Calculated properties

Compound & Space group & System & Theory & Calculated minimum direct band gap [eV] \\
\hline
Ge$_{3}$SnZr$_{2}$O$_{9}$ & Cmmm & at 12 GPa & HSE06@PBE & 2.967 \\